Within PET-OMAD-S (machine-learned potential), AlIn3P2As2(010) surface (Cm) (10.4 Å film) is found to have a specific surface energy of 0.64 J m-2.

Within PET-OMat-S (machine-learned potential), the (001) surface of PdSb2 (Pa-3) (9.7 Å film) is found to have a specific surface energy of 0.41 J m-2.

Within MACE-MPA-0+D3(BJ) (machine-learned potential), BaNaP(10-10) surface (P-62m) (6.8 Å film) is found to have a specific surface energy of 0.81 J m-2.

AlScN2(11-20) surface (P3m1) (6.7 Å film) was studied in PBE, where its specific surface energy equals 1.40 J m-2.

GeSnO4(010) surface (Cmmm) (13.3 Å film) was studied in rigid-ion Morse (force field), where its specific surface energy equals 1.89 J m-2.

The (11-20) surface of CdHgS2 (P3m1) (8.3 Å film) was studied in PBE, where its specific surface energy equals 0.23 J m-2.

The (11-20) surface of RuRh (R-3m) (6.7 Å film) was studied in PET-OMat-S (machine-learned potential), where its specific surface energy equals 2.56 J m-2.

sodium thallide(001) surface (Fd-3m) (7.5 Å film) was studied in PET-OMat-S (machine-learned potential), where its specific surface energy equals 0.33 J m-2.

Within PW91, D019 SnTi3(0001) surface (P63/mmc) (4.7 Å film) (remark: doubtful: it includes the strain energy of another functional's geometry) is found to have a specific surface energy of 1.46 J m-2.

Within LDA, rhombohedral antimony(0001) surface (R-3m) (14.7 Å film) is found to have a specific surface energy of 0.33 J m-2.

α-tantalum hemicarbide(10-10) surface (P-3m1) (8.0 Å film) was studied in optB86b-vdW (remark: doubtful: it includes the strain energy of another functional's geometry), where its specific surface energy equals 3.97 J m-2.

Within PBEsol, AlGa2BAs4(11-20) surface (P3m1) (9.6 Å film) is found to have a specific surface energy of 0.45 J m-2.